PBEsol+D3(BJ) gives a La-for-Mg substitution (La_{Mg}) (site 2 of 3) in magnesium zinc oxide (MgZnO2) in Cm (substituted fraction x = 1/6) (remark: doubtful: it includes the strain energy of another functional's geometry) a substitution energy of 0.52 eV.
PET-OMat-S+D3(BJ) (machine-learned potential) predicts that a Hg-for-Al substitution (Hg_{Al}) (site 4 of 4) in gallium aluminum nitride (GaAl2N3) in Cm (substituted fraction x = 1/12) has a substitution energy of 6.69 eV.
PBEsol gives Hg substituting for Ag in Na3AgO in R-3m (1 in 7) a substitution energy of -0.66 eV.
rSCAN gives a Zr-for-Sc substitution (Zr_{Sc}) in Sc2Ge2S5 in P-3m1 (substituted fraction x = 1/8) (remark: doubtful: it includes the strain energy of another functional's geometry) a substitution energy of 1.37 eV.
optB86b-vdW gives a P-for-Si substitution (P_{Si}) (site 5 of 5) in Ge3Si5 in P1 (substituted fraction x = 1/20) (remark: doubtful: it includes the strain energy of another functional's geometry) a substitution energy of 0.32 eV.
PBE+D3 gives Sn substituting for Ga in Ga in Cmce (1 in 32) (remark: doubtful: it includes the strain energy of another functional's geometry) a substitution energy of 0.17 eV.
LDA predicts that a Ti-for-Sn substitution (Ti_{Sn}) in anatase-type SnO2 (substituted fraction x = 1/10) (remark: doubtful) has a substitution energy of -4.25 eV.
PET-OMat-S+D3(BJ) (machine-learned potential) gives a Ga-for-Zn substitution (Ga_{Zn}) (site 2 of 4) in magnesium zinc oxide (Mg3Zn5O8) in Cm (substituted fraction x = 1/10) a substitution energy of 0.13 eV.
PET-OMat-S+D3(BJ) (machine-learned potential) predicts that a P-for-Se substitution (P_{Se}) (site 4 of 4) in hafnium zirconium selenide (HfZrSe4) in P-3m1 (substituted fraction x = 1/24) has a substitution energy of 1.89 eV.
PBE gives a Ga-for-Ge substitution (Ga_{Ge}) (site 1 of 2) in GeSe2 in Fdd2 (substituted fraction x = 1/12) (remark: doubtful: it includes the strain energy of another functional's geometry) a substitution energy of -0.17 eV.
PBEsol predicts that a Ta-for-Nb substitution (Ta_{Nb}) in NbSiAs in P4/nmm (substituted fraction x = 1/8) has a substitution energy of 0.29 eV.
PBEsol gives Sb substituting for Si in Sn3Ge2Si in P3m1 (1 in 4) (remark: doubtful: it includes the strain energy of another functional's geometry) a substitution energy of 0.20 eV.
LDA gives an In-for-Ba substitution (In_{Ba}) in cubic perovskite BaZrO3 (substituted fraction x = 1/7) a substitution energy of 5.67 eV.
MACE-MPA-0 (machine-learned potential) gives a La-for-Th substitution (La_{Th}) in ThSbTe in P4/nmm (substituted fraction x = 1/8) a substitution energy of -0.84 eV.
SevenNet-l3i5+D3(BJ) (machine-learned potential) gives an I-for-Te substitution (I_{Te}) (site 2 of 3) in W4Se5Te3 in P3m1 (substituted fraction x = 1/9) a substitution energy of 0.13 eV.
PET-OMAD-S (machine-learned potential) gives substitutional Mo (Mo_{Re}) in hcp Re in P63/mmc (substituted fraction x = 1/36) a substitution energy of 0.37 eV.